First-principles data

Q: What does PBEsol give for a (11-20)-oriented Ba2NiPt surface (space group R3m) (4.3-Å-thick slab)?
A: The ⟨dNN⟩ is 2.708 Å, the film thickness (nucleus to nucleus) is 2.130 Å and the minimum nearest-neighbour distance is 2.381 Å.

Task: estimate the r2SCAN result for the (110) surface of Mg2Y3Ag (space group P4/mmm) (7.8 Å film).
Answer: ⟨dNN⟩ 3.144 Å, film thickness (nucleus to nucleus) 5.302 Å and minimum nearest-neighbour distance 3.007 Å

Q: What does HSE06 give for a (100)-oriented K2MgSnTe4 surface (space group I-42m) (4.3-Å-thick slab)?
A: The ⟨dNN⟩ is 2.987 Å, the film thickness (nucleus to nucleus) is 2.809 Å and the minimum nearest-neighbour distance is 2.766 Å.

Task: estimate the PBEsol result for a (11-20)-oriented Ge4S4SnTe surface (space group R3m) (7.8-Å-thick slab).
Answer: ⟨dNN⟩ 2.493 Å, film thickness (nucleus to nucleus) 6.505 Å and minimum nearest-neighbour distance 2.394 Å

Q: What does r2SCAN give for a (100)-oriented GaSi2Y2 surface (space group Immm) (8.0-Å-thick slab)?
A: The ⟨dNN⟩ is 2.668 Å, the film thickness (nucleus to nucleus) is 6.281 Å and the minimum nearest-neighbour distance is 2.391 Å.

Task: estimate the HSE06 result for the (100) surface of Sr4SbTe2Cl (space group I4/mmm) (9.8 Å film).
Answer: ⟨dNN⟩ 3.203 Å, film thickness (nucleus to nucleus) 6.862 Å and minimum nearest-neighbour distance 3.117 Å

Q: What does r2SCAN+D3(BJ) give for a sheet of WMo2S3Te3 (space group Cm) (2 layers)?
A: The ⟨dNN⟩ is 2.515 Å, the thickness between the outermost atoms is 10.04 Å and the average interlayer spacing is 6.681 Å.

Q: What does PBEsol give for a (11-20)-oriented GdKTe2 surface (space group R-3m) (8.9-Å-thick slab)?
A: The ⟨dNN⟩ is 3.092 Å, the film thickness (nucleus to nucleus) is 7.010 Å and the minimum nearest-neighbour distance is 2.934 Å.

Q: What does r2SCAN give for the (110) surface of Y5PdCu4 (space group P4/mmm) (4.9 Å film)?
A: The ⟨dNN⟩ is 2.744 Å, the film thickness (nucleus to nucleus) is 2.576 Å and the minimum nearest-neighbour distance is 2.724 Å.

Q: What does PBEsol give for a (110)-oriented Al3Ir surface (space group Pnma) (7.8-Å-thick slab)?
A: The ⟨dNN⟩ is 2.501 Å, the film thickness (nucleus to nucleus) is 6.483 Å and the minimum nearest-neighbour distance is 2.404 Å.

Q: What does r2SCAN give for the (101) surface of Mg4La3 (space group I4/mmm) (10.3 Å film)?
A: The ⟨dNN⟩ is 3.209 Å, the film thickness (nucleus to nucleus) is 9.335 Å and the minimum nearest-neighbour distance is 3.044 Å.

Q: What does PBEsol give for the (110) surface of Co2Ni (space group I4/mmm) (6.9 Å film)?
A: The ⟨dNN⟩ is 2.377 Å, the film thickness (nucleus to nucleus) is 5.093 Å and the minimum nearest-neighbour distance is 2.364 Å.

Task: estimate the r2SCAN result for the (100) surface of ZrRhAu (space group I4mm) (8.5 Å film).
Answer: ⟨dNN⟩ 2.691 Å, film thickness (nucleus to nucleus) 6.921 Å and minimum nearest-neighbour distance 2.559 Å

Task: estimate the r2SCAN result for a (110)-oriented Mo4NiTa5 surface (space group P4/mmm) (4.5-Å-thick slab).
Answer: ⟨dNN⟩ 2.573 Å, film thickness (nucleus to nucleus) 2.149 Å and minimum nearest-neighbour distance 2.477 Å

Task: estimate the PBEsol result for a (110)-oriented CoRhSnZn surface (space group F-43m) (8.6-Å-thick slab).
Answer: ⟨dNN⟩ 2.564 Å, film thickness (nucleus to nucleus) 6.880 Å and minimum nearest-neighbour distance 2.495 Å

Task: estimate the r2SCAN result for a (311)-oriented IrSn2 surface (space group Fm-3m) (3.8-Å-thick slab).
Answer: ⟨dNN⟩ 2.567 Å, film thickness (nucleus to nucleus) 3.265 Å and minimum nearest-neighbour distance 2.567 Å